formula & symmetry & case & method & remark & result \\
\hline
Al-doped m-ZrO$_{2}$ (P21/c, 12.5% cation substitution, charge-compensating vacancies at 3.12% of O sites, dopants sequentially filling neighboring cation planes normal to the polar-phase b axis) & - & relaxed lattice, Zr$_{28}$Al$_{4}$O$_{62}$ simulation cell & HSE06 & not checked against measurements & calculated energy gap (counting any defect levels) 5.4 eV \\
scission of CH$_{3}$O* into HCHO* and H* on Si-terminated MnP-type RhSi(011) (cell axes ordered b < a < c) & - & - & rev-vdW-DF2 & not checked against measurements & Δ$_{r}$E for separately adsorbed species 0.60 eV \\
clean Ru(0001) & - & band of the antisymmetric Si-C stretch of CH3 bonded to Ru and Si (one mode per cell) at the reacting site before the step Cl* + SiMe3* → SiMe3Cl (earlier: SiMe3Cl dissociates at its bond to Cl), in-plane cell area of 1.0 nm² & rev-vdW-DF2 & such values missed their lab check in r2SCAN+rVV10 & harmonic frequency 607 cm-1 \\
CH3N(C)CH2CCH adsorbed on Ni(111) & - & - & RPBE//rev-vdW-DF2 & the same calculation in rev-vdW-DF2 missed its lab check & ΔE$_{form}$ with CH$_{4}$, NH$_{3}$ and H$_{2}$ gases as the energy reference 6.98 eV \\
cleavage of the Si–Si bond in the Si cluster model SiF$_{3}$-SiH$_{3}$ by aqueous OH⁻ & - & 3 extra explicit H2O, [etchant] = 1 M, associative pathway & ωB97M-V/SMD//B3LYP-D4 & this method missed its lab check & ΔG(separated reactants → reactant complex) at 25 °C 38.8 kJ/mol; Gibbs free energy of the first intermediate (adduct) relative to the separated reactants at 25 °C 17.0 kJ/mol; Gibbs energy ΔG of the 2nd intermediate (addition complex) relative to the infinitely separated reactants at 25 °C -72.7 kJ/mol; Gibbs energy of the third transition state relative to the separated reactants (Si-Si breaks, 25 °C) -0.3 kJ/mol; G(Int3) − G(separated reactants) at 25 °C (Int3: bond cleaved, new group on the centre) -17.3 kJ/mol; Gibbs free energy of the fourth transition state (2 H transfers) relative to the separated reactants at 25 °C -12.9 kJ/mol \\
amorphous In-Zn oxide (In:Zn = 1:1) & - & O atom (bonded to 3 In and 1 Zn; to 2 In and 2 Zn without the defect; 3.47 Å from the defect) at an O vacancy (charge 0; the missing O was bonded to 2 In and 1 Zn; nearest metals In at 1.7 Å, Zn at 2.0 Å, In at 2.2 Å, In at 3.1 Å and Zn at 3.8 Å) & r²SCAN & such values missed their lab check; a learned potential made the glass & ¹⁷O quadrupole coupling C_Q (eQV_zz/h) -1.92 MHz; quadrupolar asymmetry 0.28 \\
YNiIn & P-62m, no. 189 & r2SCAN-relaxed structure & r²SCAN + Boltzmann transport with a constant mean free path & this method missed its lab check; so anisotropic that a polycrystal's value can lie far from the mean & 295 K Hall concentration (unsigned, from the mean Hall coefficient) 2.63 ×10²² cm⁻³; 295 K Hall mobility per nm of MFP 1.72 cm²/(V s) \\
amorphous InGaZnO_x (In/Ga/Zn molar ratio 4/2/3) & - & Zn atom (neighbours O at 1.88, 1.99, 2.02 and 2.13 Å; nearest metal Zn at 2.79 Å; 4.58 Å from the defect) at an O vacancy (charge +1; the missing O was bonded to 2 In and 1 Zn; nearest metals In at 2.0 Å, Zn at 2.1 Å, In at 2.2 Å, Ga at 3.5 Å and In at 3.5 Å) & LAK on r²SCAN geometries & a learned potential made the glass; it may ionize in a larger cell; this form is never the stable one in HSE06 & s contribution to the local spin moment in the PAW sphere 0.006 electrons; p-projected spin density integrated over the atomic PAW sphere 0.004 electrons; spin-up minus spin-down d occupation in the atom's PAW sphere 0.001 electrons \\
monoclinic hafnium dioxide & P2$_{1}$/c, no. 14 & hydrogen–hydrogen defect pair ($\mathrm{H_{i}}$–$\mathrm{H_{i}}$), net magnetization 0 μB (q = +2), 1 μB (q = +1) & DD-r²SCAN & one charge is never the lowest (negative U); the pair isn't bound at some charges; such values missed their lab check & Franck–Condon relaxation energy in charge state +2 after a vertical transition from charge state +1 1.09 eV; Huang–Rhys factor S for relaxation in charge state +2 from the geometry of charge state +1 27; ħω_eff, charge state q = +2, along the +2/+1 configuration coordinate 34 meV; ħω_eff, charge state q = +1, along the +2/+1 configuration coordinate 30 meV \\
CH$_{3}$F* -> CH$_{3}$* + F* on PtSi(011) with Si termination, in the b < a < c setting & - & - & optB88-vdW//rev-vdW-DF2 & not checked against measurements & Δ$_{r}$E for separately adsorbed species -3.25 eV \\
gaseous AuI2 & - & name: gold diiodide & B2GP-PLYP-D3(BJ)//ωB97X-D3(BJ) & not checked against measurements; includes a large, rough spin-orbit shift; probably a little low, as the bonds to iodine come out too short & vertical first electron affinity 3.90 eV; vertical electron detachment energy of the anion 4.04 eV \\
amorphous InGaZnO_x (In/Ga/Zn molar ratio 5/1/3) & - & O atom (bonded to 3 In and 1 Zn; 3.19 Å from the defect) at an O vacancy (charge 0; the missing O was bonded to 3 In and 1 Ga; nearest metals In at 2.0 Å, In at 2.1 Å, In at 2.3 Å, Ga at 2.6 Å and In at 3.5 Å) & HSE06 on r²SCAN geometries & such values missed their lab check; a learned potential made the glass; it may ionize in a larger cell & ¹⁷O quadrupole coupling C_Q (eQV_zz/h) 1.87 MHz \\
methylated amorphous SiO2 (a model of SiOCH), with 2.8 Si-CH3 and 1.4 OH per nm², carrying the product of O-H* + RuCp2 → O-Ru(C5H5)* + CpH & - & reaction Ru(C5H5)* + H2 → RuH* + CpH, 1.45 nm² slab cell, gas phase at 10 Pa & transition-state theory on HSE06-D3(BJ)//r²SCAN+rVV10 & not checked against measurements; a lower path may exist; a spin crossing wasn't calculated; its electronic state is in doubt; one patch of a glass that a learned potential made; the product can fall back, so it assumes a further step that takes 1 s; the slab may have a lower form; with estimated vibrations & log₁₀ of the net reaction rate per surface site (s⁻¹) at 150 °C, side reactions ignored -11.3; log₁₀ of the net reaction rate per surface site (s⁻¹) at 250 °C, side reactions ignored -11.2; log₁₀ of the net reaction rate per surface site (s⁻¹) at 350 °C, side reactions ignored -11.2; log₁₀ of the net reaction rate per surface site (s⁻¹) at 450 °C, side reactions ignored -11.1 \\
monoclinic zirconium oxide & - & carbon at the oxygen position, charge +1, spin 1/2, on the O site with 3 Zr at a mean 2.09 Å, about C1 symmetry, nucleus: C with 1 O at 1.38 Å and 3 Zr at 2.28 to 2.50 Å, part of the defect and with the most spin & PBEsol on HSE06 geometries & this charge is never the stable one & isotropic HFCC for ¹³C 44.0 MHz; b(¹³C) (where A∥ = a + 2b) 51.5 MHz; net spin within the atom's Voronoi cell 0.563 electrons \\
clean Pt(111) & - & reaction hexyne → C6H9* + H* (by C-H scission; hexyne = 3-hexyne), A = 1.07 nm² per cell & r²SCAN+rVV10 & its electronic state is in doubt & Bader charge on the reacting C atom in the transition state -0.10 e; Bader charge on the reacting H atom in the transition state 0.10 e \\
ZB GaN containing 12.5% calcium and 12.5% titanium (cation basis) & - & zero stress, one Ga$_{36}$Ca$_{6}$Ti$_{6}$N$_{48}$ special quasirandom structure (SQS) & PBEsol & not checked against measurements & cell length a 4.595 Å \\
clean NiSi(010) (Pnma setting, b the shortest axis) & - & F atom (bonded to Si of the surface) of reacted WF6 (split into F5W (on Si) and F (on Si)), surface coverage 0.89 nm⁻² & RPBE ΔSCF on r²SCAN+rVV10 geometries & not checked against measurements; the thin slab distorts; the surface is metastable, as it has a lower form; other products may be lower & F 1s binding energy shift relative to F bonded to W in gas-phase WF$_{6}$ (work function of the adsorbate-free surface added) -3.65 eV \\
O-site vacancy in 1:3 In:Zn amorphous oxide (cation atomic ratio) & - & 153-atom cell, configuration 3 & r²SCAN + transition-state theory & a learned potential made the glass; not checked against measurements & E$_{a}$ from an Arrhenius fit of the defect diffusivity over 100–400 °C, charge state +2 1.54 eV; log10 of the pre-exponential factor of the diffusion coefficient in cm²/s, q = +2, from 100 to 400 °C -1.1 \\
reaction of the F⁻ anion with Si(OH)$_{3}$–OSi(OH)$_{3}$ (model compound for SiO$_{2}$) that cleaves the Si–O linkage in water & - & 3 extra explicit H2O, [etchant] = 1 M, associative pathway & LC-ωPBE-D3(BJ)/SMD//B3LYP-D4 & this method missed its lab check & activation free energy at 25 °C (largest rise from the reactants or any earlier minimum) 63.0 kJ/mol; log10 of the Eyring rate constant per bond (s⁻¹) at 25 °C and 1 M etchant 1.8 \\
perovskite SrTiO3 with 4 Ba for Sr in 8 formula units & - & one quasi-random cell, (001) film at +1% biaxial strain, space group Ama2, pseudocubic axes a ≤ b & PBEsol & not checked against measurements; for one orientation of the dopants; omits the quantum motion that keeps real SrTiO3 non-polar; includes local shifts around the defects & polar displacement parallel to a averaged over titanium sites 0.113 Å; average Ti polar off-centering along b 0.113 Å; average polar displacement of Ti along c 0.000 Å \\
gas-phase dissociation N2F2⁺ → NF⁺ + NF & - & parent molecule: difluorodiazene & ωB97M-V//ωB97X-D3(BJ) & not checked against measurements & reaction energy for dissociation at 0 K 3.52 eV \\
amorphous InGaZnO_x (In/Ga/Zn molar ratio 2/1/2) & - & In atom (bonded to 5 O at 2.06 to 2.21 Å), melt-quench model no. 2, without defects & r²SCAN with semicore states & such values missed their lab check, which had only other elements; a learned potential made the glass & quadrupole coupling constant C_Q of ¹¹⁵In 121 MHz \\
gas-phase dissociative ionization e⁻ + GeH(NMe2) → Ge(NMe2) + H⁺ + 2 e⁻ & - & - & B2GP-PLYP-D3(BJ)//ωB97X-D3(BJ) & not checked against measurements & 0 K thermochemical threshold energy 16.45 eV \\
metal-ferroelectric-metal stack of (001)-oriented P4mm PbTiO$_{3}$ and Cr(001) electrodes at zero bias & - & PbO-terminated film of 17 cation planes, bcc Cr electrodes coherently strained to the film, sharp interfaces, monodomain & PBEsol on r²SCAN+rVV10 geometries & the same calculation in r2SCAN+rVV10 missed its lab check; carriers spilled into the film in r2SCAN+rVV10, so barriers and fields reflect a pinned band edge, not the interface; includes any change in the interface's bonding & electron barrier change ΔΦ$_{n}$ upon polarization switching (away from the electrode minus toward it) -0.15 eV \\